Simulation summary

formula & space group & system & theory & remark & average biaxial true stress at 16% equibiaxial strain [GPa] \\
\hline
Ru & Fm-3m, no. 225 & (110) equi-biaxial tensile straining with free Poisson relaxation perpendicular to the plane & PBEsol & past the first instability in r2SCAN & 46.4 \\